## Sc2ZrPd [P4/mmm], -1% isotropic strain within the (001) plane
optB86b-vdW results
remark: doubtful: the average over energy may be far from the value at the Fermi level itself, and can even change the other way
DOS within ~0.2 eV of E_F: 1.175 states/eV per atom

## VNbC2 [P-6m2], pressure: 5 GPa
revTPSS results
DOS within ~0.2 eV of E_F: 0.516 states/eV per atom
average v_F: 3.891 10⁵ m/s

## Mg4RhPd2Ag [R-3m], +3% biaxial strain in the (11-20) plane
DFT (LDA) results
DOS within ~0.2 eV of E_F: 0.410 states/eV per atom

## Ir5GaAl4 [P4/mmm], +1.5% shear strain between [110] and [001]
vdW-DF3-opt2 results
DOS within ~0.2 eV of E_F: 0.306 states/eV per atom

## Ag7Ga [Pmmm]
DFT (r2SCAN) results
DOS within ~0.2 eV of E_F: 0.269 states/eV per atom

## VTi2Si2C5 [P3m1], +1.5% isotropic strain within the (11-20) plane
hybrid DFT (HSE06) results
remark: doubtful: the cells may be in different spin or electronic states, so their differences needn't come from the stated change
DOS within ~0.2 eV of E_F: 0.090 states/eV per atom
spin polarisation of the electronic states near the Fermi level: 97.32 %
largest local spin magnetic moment μ_spin: 0.899 Bohr magnetons
E_strained − E_unstrained: -2.868 meV per atom
average in-plane normal stress (+ tensile, − compressive): 4.197 GPa

## Pb2CuO2ClBr [I4mm]
DFT (r2SCAN) results
DOS within ~0.2 eV of E_F: 0.144 states/eV per atom

## Ti2CrMo [P4/mmm], constrained to the V2CrMo lattice
hybrid DFT (HSE06) results
DOS within ~0.2 eV of E_F: 0.571 states/eV per atom
spin polarisation of the electronic states near the Fermi level: -17.37 %
largest local spin magnetic moment μ_spin: 2.812 Bohr magnetons

## TiIrCoRu [F-43m]
r²SCAN+rVV10 results
DOS within ~0.2 eV of E_F: 0.941 states/eV per atom
average v_F: 2.924 10⁵ m/s
spin polarisation of the electronic states near the Fermi level: -24.51 %
largest local spin magnetic moment μ_spin: 1.907 Bohr magnetons

## RhRu5 [Cmmm]
DFT (r2SCAN) results
DOS within ~0.2 eV of E_F: 1.009 states/eV per atom
modulus of rigidity (Hill average): 205.9 GPa
aggregate Young's modulus Y (VRH): 510.0 GPa
Poisson's ratio ν_H in the Hill approximation: 0.238
polycrystalline longitudinal sound velocity: 6.951 km/s
polycrystalline transverse sound velocity: 4.074 km/s

## Rh5Ag3 [Pmm2]
AM05 results
DOS within ~0.2 eV of E_F: 1.462 states/eV per atom

## Pt4NiCu5 [P4/mmm], +2% biaxial strain in the (001) plane, other dimensions held
DFT (LDA) results
remark: doubtful
DOS within ~0.2 eV of E_F: 1.119 states/eV per atom
spin polarisation of the electronic states near the Fermi level: -21.27 %
largest local spin magnetic moment μ_spin: 0.322 Bohr magnetons